DFT results

When initially clean Ag(100) after adsorption of 9.0 Br atoms per nm² (1.33 nm² cell) is calculated with r²SCAN+rVV10 (remark: a rebuilt layer, which a real surface needn't reach; from a provisional projection), the mean ICOHP of the intact back bonds to Ag before the modification (lifted surface Ag bonded to 4 Br of the added atoms) is -0.77 eV and the mean ICOHP of the intact back bonds to Ag after the modification (lifted surface Ag bonded to 4 Br of the added atoms) is -0.43 eV.